TiN(111), with a full layer of NH in the places of the next N, reaction N-TiCl3* + NH → N-TiCl2(NH)* + Cl (ligand's substitution by a radical; following N-H* + TiCl4 → N-TiCl3* + HCl; the grafted Ti is bonded to one N and two NH of the surface), 0.93 nm² cell
functional: r²SCAN+rVV10
d(Ti-N) of the new bond, product: 1.72 Å